Simulation summary

Task: estimate the r²SCAN result for the (100) surface of CsPaO3 in Pm-3m (another cut) (remark: may be polar).
Answer: surface energy σ 1.19 J m-2

Task: estimate the PBE result for Cs7Li2Si2O8(210) in P-1 (remark: perhaps lowered by a distortion).
Answer: surface energy σ 0.09 J m-2

Q: What does r²SCAN give for B4AsP3(0001) in P3m1 (remark: may be polar)?
A: The surface energy σ is 2.34 J m-2.

Task: estimate the r²SCAN result for Hf4NS(0001) in P6_3/mmc (alternative termination).
Answer: surface energy σ 2.27 J m-2

Q: What does r²SCAN+rVV10 give for RbOH(010) in Cmc2_1?
A: The surface energy σ is 0.22 J m-2.

Q: What does r²SCAN+rVV10 give for CsTlF2(100) in P2_1/m?
A: The surface energy σ is 0.27 J m-2.

Q: What does optB86b-vdW give for BiTaBr6(0001) in P-6m2 (remark: perhaps lowered by a distortion)?
A: The surface energy σ is 0.06 J m-2.

Q: What does r²SCAN give for the (0001) surface of BaScCu4 in P6/mmm?
A: The surface energy σ is 0.83 J m-2.